DFT results

Compound, System, Functional, Remark, Bader charge of Zr (ground state) [e], "Bader charge of Zr (with the core hole, counting its charge) [e]", Range of the initial-state Zr 3d5/2 shifts over the like atoms (highest less lowest) [eV]
bare monoclinic ZrO2(-111), "surface Zr atom (bonded to 6 O, and to I of the adsorbate; 1.3 Å below the adsorbate-free surface's top heavy atom; one of 3 alike) beside reacted SiH2I2 (split into H2ISi (on O and Zr) and I (on Zr)), coverage 0.75 per nm²", r2SCAN on r2SCAN+rVV10 geometries, other products may be lower, 2.59, 2.58, 0.35